Calculated properties

4H-barium ruthenium trioxide, barium-site cesium (site 1 of 2), site fraction 1/8 by r2SCAN (remark: doubtful: two programs disagree under PBEsol) => substitution energy 3.76 eV
CoAuSn₆ [R3̄, rhombohedral], gold-site palladium, site fraction 1/4 by LDA (remark: doubtful: it includes the strain energy of another functional's geometry) => substitution energy -0.35 eV
K2NiF4-type Ba₂ZrO₄, barium-site lutetium, site fraction 1/10 by BLYP (remark: doubtful: it includes the strain energy of another functional's geometry) => substitution energy 1.49 eV
LaCuGa [P31m, trigonal], copper-site palladium (next to 3 Ga and 6 La), site fraction 1/18 by PBEsol => substitution energy -1.32 eV
ScPt₆Zn [P4/mmm, tetragonal], zinc-site magnesium, site fraction 1/4 by HSE06 => substitution energy -0.89 eV
YCo2Ge2 [Cmme], Al substituting for Co (5-fold site), 1 in 12 by HSE06 => substitution energy -0.08 eV
Pt₂PdAl [P4/mbm, tetragonal], aluminum-site gallium, site fraction 1/8 by HSE06 => substitution energy 0.82 eV
SrV₄O₁₀ [P1̄, triclinic], vanadium-site sodium (site 2 of 4), site fraction 1/8 by r2SCAN (remark: doubtful) => substitution energy 6.06 eV
Nb₂CSb [R3̄m, rhombohedral], antimony-site tin, site fraction 1/13 by HSE06 (remark: doubtful) => substitution energy 0.13 eV
Sc6Ru5Sn [C2/m], W substituting for Sc (9-fold site), 1 in 12 by r2SCAN => substitution energy 1.37 eV
MgMoN2 [P63/mmc], Te substituting for Mg, 1 in 8 by r2SCAN => substitution energy 10.01 eV
Y₂CSe [P6₃/mmc, hexagonal], selenium-site chlorine, site fraction 1/8 by HSE06 => substitution energy -0.10 eV